Within the study of a defect in HSE06 (with r2SCAN+rVV10's lattice and size correction), a F-on-S substitution in rhombohedral In3 Mg4 S16 Sc5 (space group R-3m) is found to have a HSE06 defect acceptor level above the VBM of 2.67 eV, an ionisation energy of the defect's deepest level with respect to the nearer band edge (HSE06) of 0.20 eV and a F donor level below the conduction band minimum (HSE06) of 0.20 eV. Within r2SCAN+rVV10, the monoclinic Tl(OH)F₂·H₂O (010) surface (space group Cm) is found to have a VBM depth below vacuum of 7.62 eV. Within r2SCAN+rVV10, orthorhombic I2 Na2 Sr1 Te1 (space group Ibam) (remark: or more) is found to have a maximum eigenvalue of the hole effective-mass tensor of 50 m₀. Within r2SCAN meta-GGA, Cs6LiGa4NbS12 (space group C2) is found to have a density ρ of 3.38 g/cm³, a decomposition energy ΔEd (compound minus competing phases) of 9 meV per atom and an E_coh per atom of 3.78 eV atom⁻¹. Within r2SCAN+rVV10, monoclinic Hf1 Rb2 Te3 (space group C2/m) is found to have a volume per atom of 37.2 A^3/atom. LuTa3O9 (space group P21/m) was studied in r2SCANh, where its calculated bandgap equals 4.79 eV. Within r2SCAN+rVV10, the monoclinic B2 S3 (001) surface (space group Cm) is found to have an E_surf of 0.15 J/m2. Within DFT (PBEsol), orthorhombic C1 Lu2 Si1 Y1 (space group Cmcm) is found to have a density ρ of 8.05 g/cm³, a decomposition energy ΔEd (compound minus competing phases) of 47 meV per atom and a D(EF) of 0.64 per eV per atom. Within r2SCAN+rVV10, monoclinic Ag2 Cd1 S3 Se1 Sn1 (space group Cm) is found to have a density ρ of 5.18 g/cm³, a decomposition energy ΔEd (compound minus competing phases) of 23 meV per atom and an E_coh per atom of 3.30 eV atom⁻¹. triclinic In2 Mg10 O13 (space group P-1) (non-spin-polarized) was studied in r2SCAN meta-GGA, where its E_coh per atom equals 5.04 eV atom⁻¹. monoclinic Bi1 Ga1 O4 (space group P2/c) was studied in r2SCAN meta-GGA, where its elastic shear modulus equals 76 GPa and its Young modulus equals 199 GPa. Ba2PtGeBN (space group Imm2) was studied in r2SCAN+rVV10, where its bulk modulus K equals 55 GPa.